Computed values

hybrid DFT (HSE06) gives Ba4Mg4AsP3O2 (Amm2) (-4.5% biaxial strain in the (010) plane) (remark: doubtful: two programs disagree under PBEsol) a strain energy of 42.65 meV atom⁻¹. DFT (r2SCAN) gives Cr6IrRh (Pm-3, #200) (-1% equibiaxial strain in (001)) (remark: doubtful) a strain energy of 4.080 meV atom⁻¹. MACE-MPA-0 (machine-learned potential) gives ScAl3N4 (R3m, #160) (-1.5% equibiaxial strain in (11-20)) a strain energy of 5.428 meV atom⁻¹ and a half-trace of the in-plane stress tensor (compression negative) of -4.968 GPa. MACE-MPA-0 (machine-learned potential) gives Pd7In (I4/mmm) (-1.5% uniaxial strain along [001]) a strain energy of 0.614 meV atom⁻¹ and an axial stress under uniaxial loading (tensile positive) of -0.787 GPa. SevenNet-0 (machine-learned potential) predicts that TiAl3-type VPt3 (uniaxial [001] strain of -3%, laterally clamped) has a strain energy of 13.79 meV atom⁻¹ and an axial stress under uniaxial loading (tensile positive) of -10.04 GPa. DFT (PBEsol) predicts that K3BiAs6Se12 (P-3, #147) ([1-100] axis strained uniaxially by -1%) has a strain energy of 0.361 meV atom⁻¹ and an axial stress under uniaxial loading (tensile positive) of -0.358 GPa. DFT (r2SCAN) gives InGaPAs (Cm, #8) ([001] axis strained uniaxially by +3%) a strain energy of 6.693 meV atom⁻¹ and an axial stress under uniaxial loading (tensile positive) of 2.978 GPa. DFT (PBEsol) predicts that BaZnO2 (P3121) (-0.8% biaxial strain in the (10-10) plane) has a strain energy of 0.920 meV atom⁻¹ and a half-trace of the in-plane stress tensor (compression negative) of -1.002 GPa.